Calculated properties

Compound & Space group & Method & Result \\
\hline
Au$_{3}$Pd$_{2}$In & P$\bar{6}$m2, no. 187 & GGA-PBEsol & bulk modulus 155 GPa \\
Cu$_{3}$In & Pm$\bar{3}$m, no. 221 & GGA-PBEsol & density of states N(E) averaged over approximately E$_{F}$ ± 0.2 eV 0.292 states/eV per atom; mean magnitude of the group velocity on the Fermi surface 11.27 10⁵ m/s; intraband plasma frequency ω$_{p}$ (isotropic average) 8.826 eV; direction-averaged ρλ 7.555 10⁻¹⁶ Ω m² \\